Calculated properties

gas-phase electron-impact dissociative ionization MnOCl2 + e⁻ → MnOCl⁺ (rearranged) + Cl + 2e⁻; B2GP-PLYP-D3(BJ)//ωB97X-D3(BJ) (remark: not checked against measurements; spin-contaminated; a ground state's spin is unsure); 0 K thermochemical threshold energy: 12.17 eV
electron-attachment-induced fragmentation of vapor-phase MoHCl3 into MoHCl2⁻ and neutral Cl; PBE0-D3(BJ)//ωB97X-D3(BJ) (remark: not checked against measurements); 0 K thermochemical threshold energy: 1.48 eV
electron-impact fragmentation of Ru(CO)4(NH3) gas into the anion Ru(CO)4⁻ and the cation NH3⁺; B2GP-PLYP-D3(BJ)//ωB97X-D3(BJ) (remark: not checked against measurements); 0 K thermochemical threshold energy: 9.01 eV
dissociative attachment process e + Si2F6 → SiF3 + SiF3⁻ in the gas phase, parent molecule: hexafluorodisilane; r2SCAN-D4//ωB97X-D3(BJ) (remark: not checked against measurements); 0 K thermochemical threshold energy: 1.24 eV
the gas-phase dissociative electron attachment e⁻ + BHI → BH⁻ + I; ωB97M-V//ωB97X-D3(BJ) (remark: not checked against measurements); 0 K thermochemical threshold energy: 2.53 eV
the gas-phase dissociative electron attachment e⁻ + GaMeF2 → GaF2 + CH3⁻; ωB97M-V//ωB97X-D3(BJ) (remark: not checked against measurements); 0 K thermochemical threshold energy: 3.26 eV
ion-pair production in the gas phase (e + MoCl5(OH) → MoCl4(OH)⁺ + Cl⁻ + e); r2SCAN-D4//ωB97X-D3(BJ) (remark: not checked against measurements); 0 K thermochemical threshold energy: 6.81 eV
gas-phase ion-pair formation e⁻ + ZrCl2(OEt) → ZrCl(OEt)⁺ + Cl⁻ + e⁻; ωB97M-V//ωB97X-D3(BJ) (remark: not checked against measurements); 0 K thermochemical threshold energy: 8.16 eV